DFT results

The Mn impurity on the (100) surface of Cu (copper) [Fm-3m] (substitutional Mn on a step-edge Cu site of unreconstructed vicinal (9 -1 1), 11.4 Å wide terraces, one Mn every 7.6 Å along the [011] step direction) was studied in r²SCAN+rVV10 on rescaled PBEsol geometries, where its local magnetic moment on Mn equals 4.3 μB.